RPBE predicts that an isolated Rh adatom at an Si-alloyed B-type step edge on Rh(111) (Si in alternate edge sites) (remark: the same calculation in r2SCAN+rVV10 missed its lab check on barriers; the added element's arrangement is assumed) has an activation energy for adatom hopping on the upper terrace of 0.162 eV, a diffusion barrier for hopping along the lower step edge of 1.002 eV, a hopping barrier for interlayer transport down the step, measured from the upper-edge site of 0.270 eV, a ΔE$_{ES}$ for the hopping mechanism, E$_{TS}$(descent) − E$_{TS}$(terrace) of -0.498 eV, a push-out barrier for step descent, from the upper edge of 0.345 eV and an excess energy of the exchange-descent transition state over the terrace-diffusion transition state of -0.423 eV.

RPBE predicts that isolated W(ads) at step B (triangular microfacet) of Pt(111) (remark: the same calculation in r2SCAN+rVV10 missed its lab check on barriers; the adatom is metastable, as it's lower once it enters or rearranges the surface) has an activation energy for adatom hopping on the upper terrace of 0.315 eV, a hopping barrier for interlayer transport down the step, measured from the upper-edge site of 1.248 eV and a ΔE$_{ES}$ for the hopping mechanism, E$_{TS}$(descent) − E$_{TS}$(terrace) of 0.981 eV.

r2SCAN+rVV10 predicts that a single W atom adsorbed at an A-type, square-microfaceted step of Al(111) (remark: this method missed its lab check on barriers; the search for paths was incomplete; the adatom is metastable, as it's lower once it enters or rearranges the surface; it may sink or react before it hops; a saddle lies slightly off the traced path) has an activation energy for adatom hopping on the upper terrace of 0.168 eV and a diffusion barrier for hopping along the lower step edge of 0.737 eV.

RPBE gives a single Mo atom adsorbed at a close-packed step of Ir(100) (remark: the same calculation in r2SCAN+rVV10 missed its lab check on barriers) an activation energy for adatom hopping on the upper terrace of 1.270 eV, a diffusion barrier for hopping along the lower step edge of 1.109 eV, a hopping barrier for interlayer transport down the step, measured from the upper-edge site of 1.654 eV, a ΔE$_{ES}$ for the hopping mechanism, E$_{TS}$(descent) − E$_{TS}$(terrace) of 0.612 eV, a push-out barrier for step descent, from the upper edge of 1.012 eV and an excess energy of the exchange-descent transition state over the terrace-diffusion transition state of -0.030 eV.

RPBE gives a single W atom adsorbed at an A-type, square-microfaceted step of Ru(0001) (remark: the same calculation in r2SCAN+rVV10 missed its lab check on barriers; the adatom is metastable, as it's lower once it enters or rearranges the surface) an activation energy for adatom hopping on the upper terrace of 0.589 eV, a diffusion barrier for hopping along the lower step edge of 1.131 eV, a hopping barrier for interlayer transport down the step, measured from the upper-edge site of 1.234 eV, a ΔE$_{ES}$ for the hopping mechanism, E$_{TS}$(descent) − E$_{TS}$(terrace) of 0.876 eV, a push-out barrier for step descent, from the upper edge of 0.371 eV and an excess energy of the exchange-descent transition state over the terrace-diffusion transition state of 0.014 eV.

RPBE predicts that an isolated Cu adatom at an Co-alloyed B-type step edge on Cu(111) (Co in alternate edge sites) (remark: the same calculation in r2SCAN+rVV10 missed its lab check on barriers; the added element's arrangement is assumed) has an activation energy for adatom hopping on the upper terrace of 0.059 eV, a diffusion barrier for hopping along the lower step edge of 0.306 eV, a hopping barrier for interlayer transport down the step, measured from the upper-edge site of 0.308 eV, a ΔE$_{ES}$ for the hopping mechanism, E$_{TS}$(descent) − E$_{TS}$(terrace) of 0.145 eV, a push-out barrier for step descent, from the upper edge of 0.145 eV and an excess energy of the exchange-descent transition state over the terrace-diffusion transition state of -0.018 eV.

GGA-PBEsol predicts that a homoepitaxial Mo adatom at a close-packed step of Mo(110), In solute atoms sitting in every other site of the step edge (remark: the same calculation in r2SCAN+rVV10 missed its lab check on barriers; the adatom is metastable, as it's lower once it enters or rearranges the surface; the added element's arrangement is assumed) has an activation energy for adatom hopping on the upper terrace of 0.607 eV, a diffusion barrier for hopping along the lower step edge of 0.876 eV, a hopping barrier for interlayer transport down the step, measured from the upper-edge site of 2.355 eV, a ΔE$_{ES}$ for the hopping mechanism, E$_{TS}$(descent) − E$_{TS}$(terrace) of 2.173 eV, a push-out barrier for step descent, from the upper edge of 0.630 eV and an excess energy of the exchange-descent transition state over the terrace-diffusion transition state of 0.448 eV.

GGA-PBEsol predicts that a single Rh atom adsorbed at a close-packed step of W(110) (remark: the same calculation in r2SCAN+rVV10 missed its lab check on barriers) has an activation energy for adatom hopping on the upper terrace of 0.825 eV, a diffusion barrier for hopping along the lower step edge of 0.548 eV, a hopping barrier for interlayer transport down the step, measured from the upper-edge site of 1.235 eV, a ΔE$_{ES}$ for the hopping mechanism, E$_{TS}$(descent) − E$_{TS}$(terrace) of 0.663 eV, a push-out barrier for step descent, from the upper edge of 1.562 eV and an excess energy of the exchange-descent transition state over the terrace-diffusion transition state of 0.990 eV.

r2SCAN+rVV10 predicts that a single Cu adatom at a close-packed step of fcc Co(100) (remark: this method missed its lab check on barriers) has an activation energy for adatom hopping on the upper terrace of 0.463 eV, a diffusion barrier for hopping along the lower step edge of 0.334 eV, a hopping barrier for interlayer transport down the step, measured from the upper-edge site of 0.640 eV, a ΔE$_{ES}$ for the hopping mechanism, E$_{TS}$(descent) − E$_{TS}$(terrace) of 0.234 eV, a push-out barrier for step descent, from the upper edge of 0.708 eV and an excess energy of the exchange-descent transition state over the terrace-diffusion transition state of 0.302 eV.

RPBE gives a single Au adatom at an A step (with a square microfacet) of Ni(111) (remark: the same calculation in r2SCAN+rVV10 missed its lab check on barriers) an activation energy for adatom hopping on the upper terrace of 0.072 eV, a diffusion barrier for hopping along the lower step edge of 0.256 eV, a hopping barrier for interlayer transport down the step, measured from the upper-edge site of 0.300 eV, a ΔE$_{ES}$ for the hopping mechanism, E$_{TS}$(descent) − E$_{TS}$(terrace) of 0.141 eV, a push-out barrier for step descent, from the upper edge of 0.593 eV and an excess energy of the exchange-descent transition state over the terrace-diffusion transition state of 0.434 eV.